Computed values

According to r2SCAN+rVV10, Al(110) slab, initially bare, with F surface coverage of 1.1 atoms per square nanometre (0.90 nm² cell) (remark: from a provisional projection) has an avg. ICOHP (Al–Al back bonds, intact), before modification, surface Al binding 1 added F of -2.21 eV and a final-state average ICOHP of the unbroken back bonds to Al of surface Al atoms having 1 added F neighbours of -1.93 eV.
According to r2SCAN+rVV10, HF-treated amorphous Al2O3 (bare before treatment, 9.9 HF/nm² adsorbed) (1.11 nm² cell) (remark: a rebuilt layer, which a real surface needn't reach; from a provisional projection; one patch of a glass that a learned potential made; the slab may be too thin) has an average ICOHP per intact O–Al backbond prior to modification, for raised surface O coordinated to 2 added H of -7.02 eV and a ⟨ICOHP⟩ of intact O–Al back bonds after modification (lifted surface O carrying 2 added H) of -4.24 eV.
At the r2SCAN+rVV10 level, NiAl (110) surface, bare before adsorption, with 1.1 × 10¹⁴ Cl atoms/cm² adsorbed (0.92 nm² cell) (remark: from a provisional projection) shows a mean ICOHP in the starting surface of the nickel–aluminum back bonds that remain intact, surface Ni subsequently bonded to 1 added Cl of -1.56 eV and a post-modification mean ICOHP of surviving back bonds to Al at surface Ni bonded to 1 added Cl of -1.41 eV.
At the r2SCAN+rVV10 level, pristine AlN(10-10) after adsorption of 4.3 HBr/nm² (0.93 nm² cell) (remark: from a provisional projection) shows a mean ICOHP in the starting surface of the nitrogen–aluminum back bonds that remain intact, surface N subsequently bonded to 1 added H of -6.81 eV and a post-modification mean ICOHP of surviving back bonds to Al at surface N bonded to 1 added H of -5.51 eV.